First-principles data

At the PBEsol level, ReAg8 in #139 shows a magnetic moment per atom of 0.2 μB/atom. At the HSE12 level, MnNi3 in R-3m shows a magnetic moment per atom of 1.5 μB/atom. Experiment gives MnNi3 (Cu3Au type, Pm-3m) a saturation moment per atom of 1.1 μB (0 K, ordered).